First-principles data

tetragonal Ba2Au4Ga3Ge (P-4m2) by DFT (r2SCAN) → partial DOS of Ba 5d states at E_F per eV and Ba atom 0.67, partial DOS of Au 5d states at E_F per eV and Au atom 0.12, partial DOS of Ga 4s states at E_F per eV and Ga atom 0.075, partial DOS of Ga 4p states at E_F per eV and Ga atom 0.82, partial DOS of Ge 4s states at E_F per eV and Ge atom 0.045, partial DOS of Ge 4p states at E_F per eV and Ge atom 0.48
Mg3Zn2Ga3 (Cmcm) by DFT (r2SCAN) → partial DOS of Zn 3d states at E_F per eV and Zn atom 0.012, partial DOS of Ga 4s states at E_F per eV and Ga atom 0.059, partial DOS of Ga 4p states at E_F per eV and Ga atom 0.50
tetragonal TaVSn (I4mm) by DFT (r2SCAN) → partial DOS of Ta 5d states at E_F per eV and Ta atom 0.40, partial DOS of V 3d states at E_F per eV and V atom 0.64, partial DOS of Sn 5s states at E_F per eV and Sn atom 0.012, partial DOS of Sn 5p states at E_F per eV and Sn atom 0.061
Y8RhGa2 (C2/m) by DFT (r2SCAN) → partial DOS of Y 4d states at E_F per eV and Y atom 0.75, partial DOS of Rh 4d states at E_F per eV and Rh atom 0.26, partial DOS of Ga 4s states at E_F per eV and Ga atom 0.014, partial DOS of Ga 4p states at E_F per eV and Ga atom 0.28
monoclinic Sc2HfZn8 (C2/m) by DFT (r2SCAN) → partial DOS of Sc 3d states at E_F per eV and Sc atom 0.81, partial DOS of Hf 5d states at E_F per eV and Hf atom 1.52, partial DOS of Zn 3d states at E_F per eV and Zn atom 0.013
YIr2Si2 (P4/nmm) by DFT (r2SCAN) → partial DOS of Y 4d states at E_F per eV and Y atom 0.64, partial DOS of Ir 5d states at E_F per eV and Ir atom 0.35, partial DOS of Si 3p states at E_F per eV and Si atom 0.31
LaIn3Bi2 (C2/c) by r2SCAN+rVV10 → partial DOS of La 5d states at E_F per eV and La atom 0.77, partial DOS of La 4f states at E_F per eV and La atom 0.13, partial DOS of In 5s states at E_F per eV and In atom 0.096, partial DOS of In 5p states at E_F per eV and In atom 0.31, partial DOS of Bi 6s states at E_F per eV and Bi atom 0.049, partial DOS of Bi 6p states at E_F per eV and Bi atom 0.32
Sr2Pd3As3 (Immm) by DFT (r2SCAN) → partial DOS of Sr 4d states at E_F per eV and Sr atom 0.18, partial DOS of Pd 4d states at E_F per eV and Pd atom 0.27, partial DOS of As 4s states at E_F per eV and As atom 0.024, partial DOS of As 4p states at E_F per eV and As atom 0.35